Calculated properties

At the r2SCAN+rVV10 level, SmBiMoO₅ [P1̄, #2] (remark: 4f levels left out) shows a calculated energy gap of 0.00 eV.